Calculated properties

## CaCu2Sn2 [P4/nmm, no. 129]
DFT-r2SCAN results
ρ_calc: 6.412 g/cm³
mean nearest-neighbor separation: 2.731 Å
unit-cell parameter a: 4.367 Å
length of lattice vector c: 10.99 Å
minimum nearest-neighbour distance for Sn: 2.538 Å